Computed values

Formula	Symmetry	Case	Method	Remark	Result
rock-salt TiN	Fm-3m	+1.5% uniaxial strain along [111], other dimensions held	PET-OMAD-S (machine-learned potential)	without LO-TO splitting	highest optical phonon frequency at Γ 522 cm⁻¹
W2SeTe3	P3m1	P3m1 order with 20% unlike pairs	HSEsol	-	calculated Eg 1.01 eV